C8H16N2NiS2 [C2/c] | r2SCAN+rVV10 | nearest-neighbour H–C distance 1.09 Å | nearest-neighbour N–C distance 1.48 Å | nearest-neighbour C–S distance 1.84 Å | nearest-neighbour N–Ni distance 1.92 Å
NaGdTiO4 [P4/nmm] | r2SCAN | E(VB) − E(VB−1) in the spin channel of the valence-band maximum 0.00 eV